Calculated properties

LiMnPO₄ (lithium manganese phosphate) (P4̄2c, No. 112) by revPBE → magnetic moment per atom 0.7 μ_B/atom
3R-CuRhO₂, [0001]–[11̄00] shear strain: +1.5% by PBEsol (remark: doubtful) → static dielectric constant ε_0 13
ScCd₃C (Pm3̄m, No. 221), constrained to the ScAg₃C lattice by PBEsol (remark: doubtful) → electronic DOS in a window of about ±0.2 eV centered on the Fermi energy 0.361 states/eV per atom
Ge₂Sc₂O₅ (P3̄m1, No. 164) by LDA (VWN) → calculated energy band gap 1.0 eV
Cd₄Zn₄STe₇ (Cm, No. 8), under biaxial strain of +1% in the (100) plane by MACE-MPA-0+D3(BJ) (machine-learned potential) → strain energy E_s 1.032 meV atom⁻¹, mean in-plane normal stress in the tension-positive convention 0.533 GPa
Zn₇S₅Se₂ (I4̄m2, No. 119), [001]–[100] shear strain: +1.12% by Stillinger-Weber (force field) → strain energy E_s 0.259 meV atom⁻¹, shearing stress 0.382 GPa
half-Heusler ScPdSb (F-43m), +2.25% biaxial strain in the (110) plane by SevenNet-l3i5+D3(BJ) (machine-learned potential) → strain energy E_s 8.700 meV atom⁻¹, mean in-plane normal stress in the tension-positive convention 2.871 GPa
osbornite (titanium nitride) by SCAN → electronic DOS in a window of about ±0.2 eV centered on the Fermi energy 0.396 states/eV per atom, average v_F 7.467 10⁵ m/s
Al₄Ga₂PNAs₄ (C222, No. 21) by GFN1-xTB (tight binding) → lowest zone-center optical phonon frequency (negative if imaginary) 58.72 1/cm
monoclinic tungsten trioxide (P2₁/c, No. 14), uniaxial strain ∥ [001]: -1.6% by revTPSS (remark: doubtful: the cells may differ in a second way, such as a distortion that only some of them made, so their differences needn't come from the stated change) → electron effective mass m* 0.39 m0; vs experimental value: unstrained WO3 (P21/c): electron mass = 0.9 m_e (298 K, approximate value)
PdNi3Ge4 (Pm), -2.4% biaxial strain in the (010) plane by PET-OMat-S (machine-learned potential) → strain energy E_s 4.776 meV atom⁻¹, mean in-plane normal stress in the tension-positive convention -2.172 GPa
PtCo₃Ge₂Si₂ (Pm, No. 6) by r2SCAN → shortest Pt–neighbor distance in the first coordination shell 2.430 Å, largest Pt–ligand distance in the first coordination shell 2.922 Å